Computed values

crystal, symmetry, case, theory, remark, result, expt.
Ru3Ge7, Im-3m, "neutral Ge vacancy (7-fold site), 40-atom cell", r²SCAN, -, D(E) averaged from about 0.4 eV below to about 0.4 eV above EF 0.376 states/eV per atom, -
BeP₂, C2/c, "Sc(Be) (site 2 of 2), on 1 of 8 sublattice sites", HSE06, -, theoretical widest band gap in the vicinity of the Fermi level 1.002 eV; theoretical HOMO-LUMO gap 0.000 eV, -
Ag₄ZnIn₂, C2/m, -, HSE06, -, D(E) averaged from about 0.2 eV below to about 0.2 eV above EF 0.258 states/eV per atom, -
Mg₅Sc₄, I4/mmm, "neutral V(Mg) (next to 6 Mg and 6 Sc), supercell size: 27 atoms", BEEF-vdW, "doubtful: the average over energy may be far from the value at the Fermi level itself, and can even change the other way", D(E) averaged from about 0.4 eV below to about 0.4 eV above EF 1.076 states/eV per atom, -
Hf6In5Sb, Cmmm, "(010) surface, 13.2 Å film", AM05, -, D(E) averaged from about 0.2 eV below to about 0.2 eV above EF 0.698 states/eV per atom, -
ilmenite CdSnO₃, R-3, -, r²SCANh, -, theoretical widest band gap in the vicinity of the Fermi level 2.566 eV; theoretical HOMO-LUMO gap 2.566 eV, band gap 3.07 eV (ilmenite)
SrLaAg₁₀, Pmmm, -, optPBE-vdW, -, D(E) averaged from about 0.4 eV below to about 0.4 eV above EF 0.513 states/eV per atom, -
CdHg₆SeS₆, Imm2, -, r²SCAN+D3(BJ)-ATM+SOC, doubtful: it includes the strain energy of another functional's geometry, ΔHf -0.36 eV per atom, -
RhCu3Ga3, P63/m, "(0001) surface, 4.1 Å film", HSE06, -, theoretical energy gap 0.00 eV, -
Co₃Zn (11-20), P-6m2, 6.3 Å thin film, r²SCAN, -, surface energy 2.03 J/m², -
Sr₂MnO₃F (100), P4/nmm, 9.5 Å thin film, r²SCAN+rVV10, not the ground state, net magnetic moment μ 0.57 Bohr magnetons per atom, -
gamma-GaSe, R3m, "Hf(Ga) (site 2 of 2), on 1 of 14 sublattice sites", r²SCAN, -, net spin magnetization integrated over the cell 1 μ_B; largest local magnetic moment (spin contribution) 0.366 μ_B, -
NiAl3, Pmmm, "Zn substituting for Al (next to 10 Al and 2 Ni), 1 in 24", r²SCAN, -, substitutional energy -0.01 eV, -
ZrNi₃Ge₂, P6₃/mmc, "neutral Zr(Ni) (7-fold site), supercell size: 36 atoms, reference: pure elements", PBEsol, -, formation energy E_f 1.31 eV, -
CuAsSe2, Pnma, -, TASK, -, electron band mass 0.35 m0, -
AgCu₂GaS₄, Pmn2₁, -, r²SCAN+SOC, -, D(E) averaged from about 0.4 eV below to about 0.4 eV above EF 0.661 states/eV per atom, -